First-principles data

ZrSnO₄ in Cmmm by G0W0 with spin-orbit coupling -> computed bandgap energy 4.4 eV
LuAl₃₁Sb₁₆P₁₆ in C2 by HSEsol -> computed bandgap energy 1.7 eV